DFT results

AgAl₄Si₂Sr (R3̄m, rhombohedral), (112̄0)-oriented surface / r²SCAN / E_surf 1.02 J/m^2